[r2SCAN meta-GGA] titanium tin platinum selenide TiSnPt2Se8 in C2/m: density of electronic states g(E) within roughly 0.4 eV on either side of the Fermi level = 0.223 states/eV per atom
[r2SCAN meta-GGA] Cu3SbS4 in Pmn21, As_Sb defect, substitution level 1/4: ΔE_sub = 0.2 eV
[HSE06 hybrid DFT] intermetallic ScNb2Al in P4/mmm, Zr_Sc defect, substitution level 1/8: ΔE_sub = -0.1 eV
[r2SCAN meta-GGA] copper aluminum selenide CuAlSe2 in R3m, (11-20) facet, film 5.9 angstroms in thickness: ionization energy = 5.2 eV
[SCAN+rVV10] BaMoSbO6 in P312, neutral Ba_i defect, 27-site supercell, all Δμ = 0 relative to the elemental phases (remark: doubtful: it includes the strain energy of another functional's geometry): E_form = 1.5 eV
[r2SCAN meta-GGA] Co5GeSi4 in P4/m, (101) facet, film 9.7 angstroms in thickness: surface energy σ = 1.4 J/m²
[r2SCAN meta-GGA] InAlP2 in Pmm2, neutral O interstitial, 24-atom cell, from the pure elements: E_form = -2.1 eV
[vdW-DF3-opt2] scandium zirconium nitride Sc3Zr2N4 in R-3m, (10-11) facet, film 11.0 angstroms in thickness: work function = 3.9 eV
[r2SCAN meta-GGA] IrPt2Zn in Cmmm: density of electronic states g(E) within roughly 0.4 eV on either side of the Fermi level = 0.675 states/eV per atom
[HSE06 hybrid DFT] lanthanum gold zinc arsenide LaAuZnAs2 in P3m1, (11-20) facet, film 8.6 angstroms in thickness: ionization energy = 4.1 eV
[r2SCAN meta-GGA] manganese iron sulfide MnFeS3 in P21/m: density of electronic states g(E) within roughly 0.2 eV on either side of the Fermi level = 0.265 states/eV per atom, degree of spin polarisation around EF = 29.26 %, largest single-site spin moment (m_max) = 3.451 μ_B
[DFT (PBEsol)] BeAg2I4 in I-42m: mean atomic volume = 33 Å³/atom
[HSE06 hybrid DFT] LaOH in F-43m, (110) facet, film 6.0 angstroms in thickness: film thickness t from the outermost nuclear positions = 4.553 Å, shortest interatomic distance = 2.308 Å
[HSE06 hybrid DFT] intermetallic CrPt3 in P63/mmc, (0001) facet, film 4.5 angstroms in thickness (remark: doubtful: the cells may be in different spin or electronic states, so their differences needn't come from the stated change): density of electronic states g(E) within roughly 0.2 eV on either side of the Fermi level = 0.507 states/eV per atom, degree of spin polarisation around EF = 24.35 %, largest single-site spin moment (m_max) = 3.712 μ_B
[DFT (PBEsol)] Pd3Ni in I4/mmm, (100) surface, 7.6 Å film: density of electronic states g(E) within roughly 0.2 eV on either side of the Fermi level = 1.672 states/eV per atom, degree of spin polarisation around EF = -50.00 %, largest single-site spin moment (m_max) = 0.967 μ_B
[PET-MAD-S 1.6 (machine-learned potential)] D024 TiPd3, Sn_Ti defect (site 2 of 2), substitution level 1/12: ΔE_sub = 0.6 eV
[r2SCAN meta-GGA] ZrV3C4 in R-3m: computed energy band gap = 0.0 eV
[r2SCAN meta-GGA] intermetallic HfPtPd2 in Cmcm, (001) facet, film 4.6 angstroms in thickness: surface energy σ = 1.7 J/m²
[r2SCAN+D3(BJ)] Sb2SeTe2 in P-1, P_Se defect (3-fold site), substitution level 1/6: lattice parameter along the a axis = 4.161 Å, b = 11.02 Å, c = 11.32 Å, average nearest-neighbor distance at the 3-coordinate dopant site = 2.629 Å, change in average atomic volume = -1.171 %
[r2SCAN meta-GGA] LaLuCr2CSi2 in Cmcm: density = 6.803 g/cm3, ⟨dNN⟩ = 2.263 Å, lattice parameter along the a axis = 5.588 Å, b = 15.19 Å, c = 5.591 Å, average distance between each La atom and its closest neighbour = 2.595 Å
[MACE-MPA-0 (machine-learned potential)] manganese vanadium platinum carbide Mn3V2PtC2 in Cm: incompressibility = 211 GPa
[MVS] intermetallic VNi in P4/nmm, (101) facet, film 10.3 angstroms in thickness: work function = 4.8 eV
[r2SCAN meta-GGA] BaZn2Al5 in Immm, (010) surface, 11.0 Å film: work function = 4.0 eV
[optB88-vdW] intermetallic Ru4Rh5 in I4/mmm, Pd_Rh defect (next to 8 Rh and 4 Ru), substitution level 1/15: density of electronic states g(E) within roughly 0.4 eV on either side of the Fermi level = 1.018 states/eV per atom